Simulation summary

Compound; Space group; Case; Theory; Remark; Result
AlGa2P3; I-4m2, #119; -0.75% biaxial strain in the (001) plane; GGA-PBE; -; "energy difference ΔE with respect to the unstrained lattice 1.011 meV per atom; mean in-plane stress σ∥ (positive = tensile) -0.993 GPa"
willemite-II Si3N4; -; +2% uniaxial strain along [001]; SevenNet-0 (machine-learned potential); -; "energy difference ΔE with respect to the unstrained lattice 2.791 meV per atom; σ (uniaxial, tension positive) 4.634 GPa"
ZnCdTe2; R3m, #160; +1.2% shear strain between [1-100] and [0001]; GGA-PBE; -; "energy difference ΔE with respect to the unstrained lattice 0.209 meV per atom; shear stress τ 0.172 GPa"
TaNb3O8; Cmmm; +1.8% shear strain between [010] and [100]; GGA-PBEsol; -; "energy difference ΔE with respect to the unstrained lattice 0.500 meV per atom; shear stress τ 0.795 GPa"
27R-SiC; -; +3% biaxial strain in the (0001) plane; Tersoff (force field); -; "energy difference ΔE with respect to the unstrained lattice 30.69 meV per atom; mean in-plane stress σ∥ (positive = tensile) 15.87 GPa"
SnSi2O6; C222; +1.6% biaxial strain in the (001) plane; GGA-PBEsol; -; "energy difference ΔE with respect to the unstrained lattice 2.214 meV per atom; mean in-plane stress σ∥ (positive = tensile) 1.442 GPa"
rutile TiO2; -; +4.5% uniaxial strain along [110]; LDA; -; "energy difference ΔE with respect to the unstrained lattice 25.05 meV per atom; σ (uniaxial, tension positive) 17.05 GPa"
hexagonal BN; -; +1.2% uniaxial strain along [1-100]; GFN1-xTB (tight binding); -; "energy difference ΔE with respect to the unstrained lattice 3.142 meV per atom; σ (uniaxial, tension positive) 9.113 GPa"
PbGe5; P21, #4; +1% biaxial strain in the (001) plane; SevenNet-l3i5 (machine-learned potential); -; "energy difference ΔE with respect to the unstrained lattice 0.719 meV per atom; mean in-plane stress σ∥ (positive = tensile) 0.464 GPa"
LuGe2; Cmmm; -1% biaxial strain in the (100) plane; SevenNet-l3i5 (machine-learned potential); doubtful: it relaxed to a cell whose proportions differ from the given one's by over 8%; "energy difference ΔE with respect to the unstrained lattice 1.305 meV per atom; mean in-plane stress σ∥ (positive = tensile) -1.040 GPa"
AlCoNa2O4; C2/m, #12; -2.4% uniaxial strain along [001], other dimensions held; PET-MAD-S 1.6 (machine-learned potential); -; "energy difference ΔE with respect to the unstrained lattice 5.570 meV per atom; σ (uniaxial, tension positive) -8.169 GPa"
HfZrGeSiO8; I-4; +2.25% uniaxial strain along [100]; PET-MAD-S 1.6+D3(BJ) (machine-learned potential); -; "energy difference ΔE with respect to the unstrained lattice 4.945 meV per atom; σ (uniaxial, tension positive) 7.093 GPa"
Zn3PSb; Pmm2; +2.4% biaxial strain in the (001) plane; MACE-MPA-0 (machine-learned potential); -; "energy difference ΔE with respect to the unstrained lattice 3.468 meV per atom; mean in-plane stress σ∥ (positive = tensile) 1.014 GPa"
CaHfTa2O8; P2; -0.8% uniaxial strain along [001]; GGA-PBE; -; "energy difference ΔE with respect to the unstrained lattice 0.512 meV per atom; σ (uniaxial, tension positive) -1.503 GPa"
ZrGeO4; I-4m2, #119; +3% biaxial strain in the (110) plane, other dimensions held; LDA; -; "energy difference ΔE with respect to the unstrained lattice 26.14 meV per atom; mean in-plane stress σ∥ (positive = tensile) 10.98 GPa"
Zr2SrBaO6; P4/mmm, #123; +0.75% biaxial strain in the (001) plane; PET-OMAD-S+D3(BJ) (machine-learned potential); -; "energy difference ΔE with respect to the unstrained lattice 1.810 meV per atom; mean in-plane stress σ∥ (positive = tensile) 2.701 GPa"
MnFe2Ni9; P-3m1; -1.5% uniaxial strain along [11-20]; MEAM (force field); -; "energy difference ΔE with respect to the unstrained lattice 1.878 meV per atom; σ (uniaxial, tension positive) -3.647 GPa"
anti-K2NiF4-type Ca4P2O; -; +2.25% biaxial strain in the (110) plane, other dimensions held; PET-OMAD-S (machine-learned potential); -; "energy difference ΔE with respect to the unstrained lattice 9.723 meV per atom; mean in-plane stress σ∥ (positive = tensile) 3.109 GPa"
AlGaAsSb; P3m1, #156; +1.2% uniaxial strain along [1-100]; PET-MAD-S 1.6 (machine-learned potential); -; "energy difference ΔE with respect to the unstrained lattice 1.032 meV per atom; σ (uniaxial, tension positive) 1.028 GPa"
wurtzite InP; P63mc, #186; +3% uniaxial strain along [0001]; revPBE; -; "energy difference ΔE with respect to the unstrained lattice 7.686 meV per atom; σ (uniaxial, tension positive) 2.952 GPa"
TaCuS3; Pnma, #62; +2% biaxial strain in the (001) plane; SevenNet-0 (machine-learned potential); -; "energy difference ΔE with respect to the unstrained lattice 3.494 meV per atom; mean in-plane stress σ∥ (positive = tensile) 1.382 GPa"
MoSeTe; -; nanosheet, -0.75% biaxial strain in its plane; AM05; -; "energy difference ΔE with respect to the unstrained lattice 1.605 meV per atom; average in-plane stress σ2D (+ tensile, − compressive) -1.016 N/m"
Zn4RbAs3; P4/mmm, #123; +1.5% biaxial strain in the (001) plane; GGA-PBE; -; "energy difference ΔE with respect to the unstrained lattice 2.585 meV per atom; mean in-plane stress σ∥ (positive = tensile) 1.135 GPa"
Hf2Ba2P3Cl3; P-6m2, #187; -4.5% biaxial strain in the (0001) plane, other dimensions held; PET-OMAD-S (machine-learned potential); -; "energy difference ΔE with respect to the unstrained lattice 27.57 meV per atom; mean in-plane stress σ∥ (positive = tensile) -4.958 GPa"
Zn5S2Te3; R3m; -2.25% uniaxial strain along [1-100]; Stillinger-Weber (force field); -; "energy difference ΔE with respect to the unstrained lattice 4.612 meV per atom; σ (uniaxial, tension positive) -2.632 GPa"
InGaO3; Cm; -2% uniaxial strain along [010]; PET-MAD-S 1.6 (machine-learned potential); -; "energy difference ΔE with respect to the unstrained lattice 3.615 meV per atom; σ (uniaxial, tension positive) -4.859 GPa"
InGa3Se4; P3m1; -0.5% biaxial strain in the (0001) plane; SevenNet-l3i5+D3(BJ) (machine-learned potential); -; "energy difference ΔE with respect to the unstrained lattice 0.411 meV per atom; mean in-plane stress σ∥ (positive = tensile) -0.517 GPa"
Ga2InN3; Cm, #8; +1.5% biaxial strain in the (001) plane; PET-OMat-S (machine-learned potential); -; "energy difference ΔE with respect to the unstrained lattice 5.582 meV per atom; mean in-plane stress σ∥ (positive = tensile) 4.429 GPa"
GaAs; -; +2% uniaxial strain along [111], other dimensions held; vdW-DF-cx; -; "energy difference ΔE with respect to the unstrained lattice 3.923 meV per atom; σ (uniaxial, tension positive) 2.514 GPa"
Fe; I4/mmm, #139; -3% biaxial strain in the (100) plane, other dimensions held; PET-OMat-S (machine-learned potential); doubtful; "energy difference ΔE with respect to the unstrained lattice 31.86 meV per atom; mean in-plane stress σ∥ (positive = tensile) -19.64 GPa"
Cd2AgCCl; P4/mmm, #123; +0.75% shear strain between [100] and [001]; GGA-PBE; -; "energy difference ΔE with respect to the unstrained lattice 0.057 meV per atom; shear stress τ 0.128 GPa"
Ga3InO6; Cm, #8; -3% uniaxial strain along [100]; GGA-PBE; -; "energy difference ΔE with respect to the unstrained lattice 4.311 meV per atom; σ (uniaxial, tension positive) -3.650 GPa"